We ran r2SCAN on HSE06 geometries on a Pd atom occupying a Mg lattice site in MgO (charge -1, spin 1/2, about D4h symmetry, nucleus: Mg with 6 O at 1.99 to 2.12 Å, 4.23 Å from the atom with the most spin, mean of 4 alike) (remark: the isotropic part lacks core polarization) and found that its isotropic ²⁵Mg hyperfine coupling a is -3.31 MHz and its axial ²⁵Mg hyperfine coupling b (A∥ = a + 2b) is -0.33 MHz.